Calculations on Ge4Bi3InTe10 (Pm) with HSE06 yield an average DOS within approximately ±0.4 eV of the Fermi level of 0.177 states/eV per atom.
Calculations on Re replacing Ta (Re_Ta) in Ba2BiTaO6 (R-3) (1 out of 4) with HSE06 (remark: doubtful: it includes the strain energy of another functional's geometry) yield a substitutional energy of 6.14 eV.
Calculations on Ag replacing Rh (Ag_Rh) in Y4RhAl (F-43m) (1 out of 4) with HSE06 yield an average DOS within approximately ±0.4 eV of the Fermi level of 0.677 states/eV per atom.
With HSE06, we obtain for a neutral W-site vacancy (V_W) (site 3 of 3) in Hf3Ti2W3C4 (P3m1) (48-atom host supercell) an average DOS within approximately ±0.4 eV of the Fermi level of 0.504 states/eV per atom.